Compound	Space group	Case	Functional	Remark	Result
beta-Si3N4	-	Si_N, N site with 3 Si ligands, mean bond length 1.73 Å, net spin moment 1 μB when the charge is 0 and 0 μB when it is -1, metastable geometry at charge -1	HSE06	one charge is never the lowest (negative U); such values missed their lab check	0 K emission peak width (FWHM) for capture of a CBM electron by the 0 charge state 0.59 eV; free-to-bound emission linewidth at 0 K (hole capture in charge state -1) 0.58 eV
monoclinic HfO2	-	Se_O, 4-coordinate O site, mean O–Hf bond length 2.20 Å, spin-only moments 1 μB (charge +5) and 0 μB (charge +4)	DD-r²SCAN	it has rearranged away from the named sites; one charge is never the lowest (negative U); an unsure charge correction; such values missed their lab check	0 K emission peak width (FWHM) for capture of a CBM electron by the +5 charge state 0.50 eV
Si	-	Au_Si-C_Si complex, total magnetic moment 0 μB for q = +1 and 1 μB for q = 0	r2SCAN	such values missed their lab check	0 K emission peak width (FWHM) for capture of a CBM electron by the +1 charge state 0.05 eV
4H-SiC	-	As_Si-V_C complex, on a hexagonal Si lattice site and a quasi-cubic C lattice site, total spin moment 1 μB in the 0 charge state and 0 μB in the -1 charge state	DD-r²SCAN	such values missed their lab check	free-to-bound emission linewidth at 0 K (hole capture in charge state -1) 0.35 eV
wurtzite GaN	P63mc	Sc on Ga's site next to a vacancy of N, net spin 0 μB at charge +3 and 1 μB at charge +2, in a metastable form at charge +3	r2SCAN	the pair isn't bound at some charges; one charge would lose its carrier to a band; such values missed their lab check	0 K emission peak width (FWHM) for capture of a CBM electron by the +3 charge state 0.37 eV
monoclinic Ga2O3	-	Te_O, O site with 3 Ga ligands, mean bond length 1.91 Å, net spin moment 0 μB when the charge is +6 and 1 μB when it is +5, metastable geometry at charge +6	DD-r²SCAN	it has rearranged away from the named sites; the same atoms are lower as another defect; one charge is never the lowest (negative U); an unsure charge correction; such values missed their lab check	0 K emission peak width (FWHM) for capture of a CBM electron by the +6 charge state 0.53 eV
alpha-Al2O3	-	Br_O, total magnetic moment 2 μB for q = +3 and 1 μB for q = +2	DD-r²SCAN	one charge is never the lowest (negative U); the spin is unsure; such values missed their lab check	0 K emission peak width (FWHM) for capture of a CBM electron by the +3 charge state 0.75 eV
hexagonal La2O3	No. 164	V_O, 6-coordinate O site, mean O–La bond length 2.73 Å, spin-only moments 1 μB (charge +1) and 0 μB (charge 0)	DD-r²SCAN	the host also self-traps holes; such values missed their lab check	free-to-bound emission linewidth at 0 K (hole capture in charge state 0) 0.40 eV
zincblende SiGe	-	Rh_Si, alloy with ordered site occupancy, spin-only moment 0 μ_B at charge state +1, 1 μ_B at charge state 0	r2SCAN	the same atoms are lower as another defect; such values missed their lab check	free-to-bound emission linewidth at 0 K (hole capture in charge state 0) 0.09 eV
alpha-quartz SiO2	-	Cr_Si, μ_tot(q = -1) = 3 μB, μ_tot(q = -2) = 4 μB, q = -2 in a metastable atomic configuration	DD-r²SCAN	such values missed their lab check	free-to-bound emission linewidth at 0 K (hole capture in charge state -2) 0.66 eV